Simulation summary

amorphous InGaZnO$_{4}$ cooled from the melt at 270 K/ps, Ga atom (bonded to 4 O; to 5 O without the defect; 3.42 Å from the defect) at an O vacancy holding two H (charge +2; as one H on metal and a hydroxyl; the missing O was bonded to 1 In, 1 Ga and 2 Zn; nearest metals Ga at 1.8 Å, In at 2.1 Å, Zn at 2.4 Å, Zn at 2.5 Å and In at 3.5 Å) by HSE06 on r2SCAN geometries (remark: such values missed their lab check; a learned potential made the glass; the sign means little, as η is near 1) → ⁷¹Ga quadrupolar coupling constant C_Q -22.1 MHz
amorphous ternary oxide containing indium and gallium in a mole ratio of 1 to 5, Ga atom (bonded to 4 O at 1.84 to 1.88 Å) (the lower in coupling of 2 such), non-defective cell, melt-quench realization 1 by r2SCAN with semicore states (remark: such values missed their lab check; a learned potential made the glass) → ⁷¹Ga quadrupolar coupling constant C_Q 14.3 MHz
amorphous form of Ga$_{2}$O$_{3}$, Ga atom (bonded to 4 O; 3.67 Å from the defect) at an O vacancy holding one H (charge +1; as H on metal; the missing O was bonded to 4 Ga; nearest metals Ga at 1.8 Å, Ga at 2.1 Å, Ga at 2.2 Å, Ga at 2.3 Å and Ga at 3.4 Å) by r²SCAN (remark: such values missed their lab check; a learned potential made the glass) → ⁷¹Ga quadrupolar coupling constant C_Q 16.1 MHz, asymmetry parameter of the nuclear quadrupole interaction 0.88
amorphous In-Ga-Zn oxide (In:Ga:Zn = 2:1:2), Ga atom (with a share of the trapped electrons; neighbours O at 1.90, 1.91 and 1.92 Å; nearest metal Ga at 2.57 Å; 1.36 Å from the defect) at an O vacancy (charge 0; the missing O was bonded to 2 Ga and 1 Zn; nearest metals Ga at 1.4 Å, Ga at 1.7 Å, Zn at 2.0 Å, Zn at 3.0 Å and In at 3.2 Å) by r²SCAN (remark: such values missed their lab check; a learned potential made the glass) → ⁷¹Ga quadrupolar coupling constant C_Q 15.6 MHz, asymmetry parameter of the nuclear quadrupole interaction 0.61
amorphous mixed oxide of indium, gallium and zinc in the atomic proportions 3:1:2, Ga atom (bonded to 4 O; 2.90 Å from the defect) at an O vacancy holding one H (charge -1; as H on metal; the missing O was bonded to 2 In and 1 Ga; nearest metals Ga at 1.8 Å, In at 2.2 Å, In at 2.4 Å, Ga at 3.4 Å and Zn at 3.5 Å) by HSE06 on r2SCAN geometries (remark: such values missed their lab check; a learned potential made the glass; it may ionize in a larger cell; metals trap two of the electrons, and in HSE06 such forms are almost never as stable as charge +1) → ⁷¹Ga quadrupolar coupling constant C_Q -16.5 MHz
amorphous In-Ga-Zn oxide (In:Ga:Zn = 1:2:1), Ga atom (bonded to 4 O; 3.52 Å from the defect) at an O vacancy holding one H (charge +1; as H on metal; the missing O was bonded to 1 In, 1 Ga and 1 Zn; nearest metals Ga at 1.7 Å, Zn at 1.9 Å, In at 2.9 Å, Zn at 3.5 Å and Ga at 3.5 Å) by LAK on r2SCAN geometries (remark: such values missed their lab check; a learned potential made the glass; includes a lasting rearrangement of the glass) → ⁷¹Ga quadrupolar coupling constant C_Q 7.9 MHz
amorphous mixed oxide of indium, gallium and zinc in the atomic proportions 1:3:2, Ga atom (bonded to 4 O; 3.51 Å from the defect) at an O vacancy holding two H (charge 0; as two H on metals; the missing O was bonded to 2 In, 1 Ga and 1 Zn; nearest metals In at 1.6 Å, Ga at 1.8 Å, Zn at 2.7 Å, In at 3.3 Å and Ga at 3.8 Å) by HSE06 on r2SCAN geometries (remark: such values missed their lab check; a learned potential made the glass; the structure isn't a minimum in HSE06; includes a lasting rearrangement of the glass) → ⁷¹Ga quadrupolar coupling constant C_Q 21.7 MHz
amorphous ternary oxide containing indium and gallium in a mole ratio of 1 to 2, Ga atom (bonded to 5 O; 3.90 Å from the defect) at interstitial H (charge -1; as H on metal; nearest metals Ga at 1.5 Å, Ga at 2.2 Å, Ga at 2.8 Å, Ga at 3.1 Å and Ga at 3.7 Å) by LAK on r2SCAN geometries (remark: such values missed their lab check; a learned potential made the glass; usually not the lowest form at this charge; includes a lasting rearrangement of the glass) → ⁷¹Ga quadrupolar coupling constant C_Q -20.3 MHz
amorphous In-Ga-Zn oxide (In:Ga:Zn = 1:1:2), Ga atom (bonded to 4 O at 1.79 to 1.94 Å), defect-free, quenched sample 6 by HSE06 on r2SCAN geometries (remark: such values missed their lab check; a learned potential made the glass; the sign means little, as η is near 1) → ⁷¹Ga quadrupolar coupling constant C_Q -14.6 MHz
amorphous mixed oxide of indium, gallium and zinc in the atomic proportions 3:1:1, Ga atom (bonded to 4 O at 1.83 to 1.87 Å), non-defective cell, melt-quench realization 4 by r2SCAN with semicore states (remark: such values missed their lab check; a learned potential made the glass) → ⁷¹Ga quadrupolar coupling constant C_Q -16.3 MHz
amorphous In-Ga oxide (In:Ga = 1:1), Ga atom (bonded to 4 O at 1.83 to 1.91 Å), defect-free, quenched sample 2 by r2SCAN with semicore states (remark: such values missed their lab check; a learned potential made the glass) → ⁷¹Ga quadrupolar coupling constant C_Q -21.4 MHz
amorphous mixed oxide of indium, gallium and zinc in the atomic proportions 1:4:1, Ga atom (bonded to 5 O; to 4 O without the defect; 2.88 Å from the defect) at interstitial H (charge -1; as H on metal; nearest metals Ga at 1.6 Å, Ga at 2.9 Å, Ga at 3.1 Å, In at 3.2 Å and In at 3.2 Å) by r²SCAN (remark: such values missed their lab check; a learned potential made the glass; usually not the lowest form at this charge; includes a lasting rearrangement of the glass) → ⁷¹Ga quadrupolar coupling constant C_Q -20.4 MHz, asymmetry parameter of the nuclear quadrupole interaction 0.88
amorphous mixed oxide of indium, gallium and zinc in the atomic proportions 1:3:6, Ga atom (with a share of the trapped electrons; neighbours O at 1.79, 1.85, 1.87 and 1.93 Å; nearest metal In at 3.05 Å; 2.28 Å from the defect) at an O vacancy (charge 0; the missing O was bonded to 2 In, 1 Ga and 1 Zn; nearest metals Zn at 1.8 Å, In at 1.8 Å, Ga at 2.3 Å, In at 2.6 Å and Zn at 3.3 Å) by HSE06 on r2SCAN geometries (remark: such values missed their lab check; a learned potential made the glass; it may ionize in a larger cell) → ⁷¹Ga quadrupolar coupling constant C_Q 32.8 MHz, asymmetry parameter of the nuclear quadrupole interaction 0.44
amorphous mixed oxide of indium, gallium and zinc in the atomic proportions 2:2:1, Ga atom (bonded to 4 O; 2.73 Å from the defect) at interstitial H (charge -1; as H on metal; nearest metals In at 1.9 Å, In at 2.0 Å, Zn at 2.5 Å, Ga at 2.7 Å and Zn at 3.1 Å) by HSE06 on r2SCAN geometries (remark: such values missed their lab check; a learned potential made the glass; usually not the lowest form at this charge; includes a lasting rearrangement of the glass) → ⁷¹Ga quadrupolar coupling constant C_Q 16.6 MHz
amorphous ternary oxide containing gallium and zinc in a mole ratio of 1 to 1, Ga atom (bonded to 4 O; 3.80 Å from the defect) at an O vacancy (charge 0; the missing O was bonded to 1 Ga and 3 Zn; nearest metals Ga at 1.6 Å, Zn at 1.8 Å, Zn at 2.5 Å, Zn at 2.7 Å and Ga at 3.6 Å) by LAK on r2SCAN geometries (remark: such values missed their lab check; a learned potential made the glass) → ⁷¹Ga quadrupolar coupling constant C_Q 19.6 MHz
amorphous mixed oxide of indium, gallium and zinc in the atomic proportions 2:1:1, Ga atom (bonded to 4 O; 3.82 Å from the defect) at an O vacancy holding two H (charge +2; as one H on metal and a hydroxyl; the missing O was bonded to 2 In and 2 Zn; nearest metals Zn at 1.9 Å, In at 2.2 Å, In at 2.2 Å, Zn at 2.6 Å and Zn at 3.5 Å) by LAK on r2SCAN geometries (remark: such values missed their lab check; a learned potential made the glass; the sign means little, as η is near 1) → ⁷¹Ga quadrupolar coupling constant C_Q 19.7 MHz
amorphous ternary oxide containing gallium and zinc in a mole ratio of 1 to 2, Ga atom (bonded to 4 O at 1.83 to 1.88 Å) (the highest in coupling of 3 such), non-defective cell, melt-quench realization 2 by HSE06 on r2SCAN geometries (remark: such values missed their lab check; a learned potential made the glass) → ⁷¹Ga quadrupolar coupling constant C_Q 20.7 MHz
amorphous mixed oxide of indium, gallium and zinc in the atomic proportions 5:1:3, Ga atom (with a share of the trapped electrons; neighbours O at 1.85, 1.89 and 1.90 Å; nearest metal In at 2.67 Å; 5.32 Å from the defect) at interstitial H (charge -1; as a hydroxyl; nearest metals Ga at 2.4 Å, In at 2.4 Å, In at 2.7 Å, Ga at 2.9 Å and In at 2.9 Å) by HSE06 on r2SCAN geometries (remark: such values missed their lab check; a learned potential made the glass; the structure isn't a minimum in HSE06; metals trap two of the electrons, and in HSE06 such forms are almost never as stable as charge +1; includes a lasting rearrangement of the glass) → ⁷¹Ga quadrupolar coupling constant C_Q 23.1 MHz, asymmetry parameter of the nuclear quadrupole interaction 0.46
amorphous In-Ga oxide (In:Ga = 2:1), Ga atom (bonded to 4 O; 3.36 Å from the defect) at an O vacancy holding one H (charge +1; as H on metal; the missing O was bonded to 1 In and 2 Ga; nearest metals Ga at 2.1 Å, Ga at 2.5 Å, In at 3.1 Å, Ga at 3.2 Å and Ga at 3.6 Å) by r²SCAN (remark: such values missed their lab check; a learned potential made the glass; the sign means little, as η is near 1) → ⁷¹Ga quadrupolar coupling constant C_Q 17.2 MHz, asymmetry parameter of the nuclear quadrupole interaction 0.95
amorphous In-Ga-Zn oxide (In:Ga:Zn = 4:2:3), Ga atom (with a share of the trapped electrons; neighbours O at 1.88, 1.93 and 1.94 Å; nearest metal Zn at 2.46 Å; 3.49 Å from the defect) at interstitial H (charge -1; as a hydroxyl; nearest metals In at 2.3 Å, In at 2.5 Å, Zn at 2.5 Å, In at 2.6 Å and In at 2.8 Å) by HSE06 on r2SCAN geometries (remark: such values missed their lab check; a learned potential made the glass; metals trap two of the electrons, and in HSE06 such forms are almost never as stable as charge +1) → ⁷¹Ga quadrupolar coupling constant C_Q -29.6 MHz, asymmetry parameter of the nuclear quadrupole interaction 0.23
amorphous mixed oxide of indium, gallium and zinc in the atomic proportions 2:3:1, Ga atom (bonded to 5 O; 3.15 Å from the defect) at interstitial H (charge -1; as H on metal; nearest metals In at 1.8 Å, Ga at 1.8 Å, Zn at 2.8 Å, Ga at 3.0 Å and In at 3.1 Å) by r²SCAN (remark: such values missed their lab check; a learned potential made the glass; usually not the lowest form at this charge; the sign means little, as η is near 1) → ⁷¹Ga quadrupolar coupling constant C_Q -14.3 MHz, asymmetry parameter of the nuclear quadrupole interaction 0.95
amorphous ternary oxide containing gallium and zinc in a mole ratio of 2 to 1, Ga atom (bonded to 4 O; 3.01 Å from the defect) at interstitial H (charge +1; as a hydroxyl; nearest metals Ga at 2.4 Å, Zn at 2.5 Å, Ga at 2.7 Å, Ga at 2.8 Å and Zn at 2.8 Å) by LAK on r2SCAN geometries (remark: such values missed their lab check; a learned potential made the glass) → ⁷¹Ga quadrupolar coupling constant C_Q 16.5 MHz
amorphous ternary oxide containing gallium and zinc in a mole ratio of 5 to 1, Ga atom (bonded to 4 O at 1.82 to 1.87 Å), non-defective cell, melt-quench realization 2 by HSE06 on r2SCAN geometries (remark: such values missed their lab check; a learned potential made the glass) → ⁷¹Ga quadrupolar coupling constant C_Q 21.0 MHz